{"formula": "orthorhombic sodium ruthenium hydride (Na2RuH6)", "sg": "Cmcm, #63", "xc": "r²SCAN", "me* (DOS) [mₑ]": 1.3, "300 K effective density of conduction-band states NC [per cm³]": 3.8e+19, "gap to the next-higher conduction band [eV]": 1.39, "valence-band hole effective mass [mₑ]": 1.7, "valence-band density-of-states effective mass [mₑ]": 3.4, "300 K effective density of valence-band states NV [per cm³]": 1.5e+20}
{"formula": "monoclinic Ba2Co2ClF7", "sg": "P21/m, #11", "xc": "r2SCAN+U", "me* (DOS) [mₑ]": 26, "300 K effective density of conduction-band states NC [per cm³]": 3.3e+21, "ΔE to next CB (same spin) [eV]": 0.00, "energy offset to the CBM of the other spin channel [eV]": 0.08, "valence-band hole effective mass [mₑ]": 11, "valence-band density-of-states effective mass [mₑ]": 9.9}
{"formula": "trigonal Cs2Cr(NO3)5", "sg": "P3221, #154", "xc": "r2SCAN+U", "me* (DOS) [mₑ]": 6.6, "300 K effective density of conduction-band states NC [per cm³]": 4.2e+20, "ΔE to next CB (same spin) [eV]": 0.00, "energy offset to the CBM of the other spin channel [eV]": 0.14, "valence-band hole effective mass [mₑ]": 26, "valence-band density-of-states effective mass [mₑ]": 17}
{"formula": "tetragonal barium praseodymium zinc sulfide (BaPr2ZnS5)", "sg": "I4/mcm, #140", "xc": "r²SCAN", "me* (DOS) [mₑ]": 0.53, "300 K effective density of conduction-band states NC [per cm³]": 9.7e+18, "gap to the next-higher conduction band [eV]": 0.85, "valence-band hole effective mass [mₑ]": 0.84, "valence-band density-of-states effective mass [mₑ]": 0.83, "300 K effective density of valence-band states NV [per cm³]": 1.9e+19}
{"formula": "TlYSeS", "sg": "P63mc", "xc": "r2SCAN+rVV10", "me* (DOS) [mₑ]": 1.0, "300 K effective density of conduction-band states NC [per cm³]": 2.7e+19, "gap to the next-higher conduction band [eV]": 0.15, "valence-band hole effective mass [mₑ]": 0.35, "valence-band density-of-states effective mass [mₑ]": 0.38, "300 K effective density of valence-band states NV [per cm³]": 5.8e+18}
{"formula": "trigonal yttrium scandium iridium oxide (YScIrO6)", "sg": "P-31c, #163", "xc": "r²SCAN", "me* (DOS) [mₑ]": 1.3, "300 K effective density of conduction-band states NC [per cm³]": 3.7e+19, "ΔE to next CB (same spin) [eV]": 0.18, "valence-band hole effective mass [mₑ]": 3.8, "valence-band density-of-states effective mass [mₑ]": 3.5, "300 K effective density of valence-band states NV [per cm³]": 1.7e+20}
{"formula": "monoclinic sodium indium titanium sulfide (Na2InTiS4)", "sg": "P2/m, #10", "xc": "r²SCAN", "me* (DOS) [mₑ]": 1.6, "300 K effective density of conduction-band states NC [per cm³]": 5e+19, "ΔE to next CB (same spin) [eV]": 0.26, "valence-band hole effective mass [mₑ]": 3.6, "valence-band density-of-states effective mass [mₑ]": 3.2, "300 K effective density of valence-band states NV [per cm³]": 1.4e+20}
{"formula": "CdHf(PO4)2", "sg": "C2/m", "xc": "r²SCAN", "me* (DOS) [mₑ]": 0.63, "300 K effective density of conduction-band states NC [per cm³]": 1.3e+19, "gap to the next-higher conduction band [eV]": 0.80, "valence-band hole effective mass [mₑ]": 3.0, "valence-band density-of-states effective mass [mₑ]": 3.4, "300 K effective density of valence-band states NV [per cm³]": 1.6e+20}
{"formula": "cubic Ga4SbAs3", "sg": "P-43m, #215", "xc": "r2SCAN+rVV10", "me* (DOS) [mₑ]": 0.045, "300 K effective density of conduction-band states NC [per cm³]": 2.4e+17, "gap to the next-higher conduction band [eV]": 1.05, "valence-band hole effective mass [mₑ]": 0.34, "valence-band density-of-states effective mass [mₑ]": 1.1, "300 K effective density of valence-band states NV [per cm³]": 3e+19}
{"formula": "Cs2Cu2Sb2Se5", "sg": "P-1", "xc": "r2SCAN+rVV10", "me* (DOS) [mₑ]": 2.4, "300 K effective density of conduction-band states NC [per cm³]": 9.1e+19, "gap to the next-higher conduction band [eV]": 0.12, "valence-band hole effective mass [mₑ]": 1.4, "valence-band density-of-states effective mass [mₑ]": 3.6, "300 K effective density of valence-band states NV [per cm³]": 1.7e+20}
{"formula": "hexagonal Dy3CuGeSe7", "sg": "P63, #173", "xc": "r²SCAN", "me* (DOS) [mₑ]": 0.81, "300 K effective density of conduction-band states NC [per cm³]": 1.8e+19, "gap to the next-higher conduction band [eV]": 0.47, "valence-band hole effective mass [mₑ]": 0.91, "valence-band density-of-states effective mass [mₑ]": 1.7, "300 K effective density of valence-band states NV [per cm³]": 5.3e+19}
{"formula": "RbAgZrSeS2", "sg": "P21/m", "xc": "r2SCAN+rVV10", "me* (DOS) [mₑ]": 1.2, "300 K effective density of conduction-band states NC [per cm³]": 3.4e+19, "gap to the next-higher conduction band [eV]": 0.18, "valence-band hole effective mass [mₑ]": 0.77, "valence-band density-of-states effective mass [mₑ]": 1.4, "300 K effective density of valence-band states NV [per cm³]": 4.2e+19}
{"formula": "monoclinic rubidium beryllium chloride (RbBeCl3)", "sg": "C2/m, #12", "xc": "r2SCAN+rVV10", "me* (DOS) [mₑ]": 0.41, "300 K effective density of conduction-band states NC [per cm³]": 6.7e+18, "gap to the next-higher conduction band [eV]": 0.38, "valence-band hole effective mass [mₑ]": 5.3, "valence-band density-of-states effective mass [mₑ]": 11, "300 K effective density of valence-band states NV [per cm³]": 9.8e+20}
{"formula": "TlAgThCl6", "sg": "P-31c", "xc": "r2SCAN+rVV10", "me* (DOS) [mₑ]": 30, "300 K effective density of conduction-band states NC [per cm³]": 4.1e+21, "gap to the next-higher conduction band [eV]": 0.00, "valence-band hole effective mass [mₑ]": 2.1, "valence-band density-of-states effective mass [mₑ]": 3.0, "300 K effective density of valence-band states NV [per cm³]": 1.3e+20}
{"formula": "orthorhombic vanadium pentafluoride", "sg": "Pnma, #62", "xc": "r2SCAN+rVV10", "me* (DOS) [mₑ]": 8.4, "300 K effective density of conduction-band states NC [per cm³]": 6.1e+20, "gap to the next-higher conduction band [eV]": 0.00, "valence-band hole effective mass [mₑ]": 29, "valence-band density-of-states effective mass [mₑ]": 28, "300 K effective density of valence-band states NV [per cm³]": 3.7e+21}
{"formula": "triclinic Ca3Fe7Si6O24", "sg": "P1, #1", "xc": "r2SCAN+U", "me* (DOS) [mₑ]": 7.1, "300 K effective density of conduction-band states NC [per cm³]": 4.8e+20, "ΔE to next CB (same spin) [eV]": 0.01, "energy offset to the CBM of the other spin channel [eV]": 0.03, "valence-band hole effective mass [mₑ]": 35, "valence-band density-of-states effective mass [mₑ]": 10}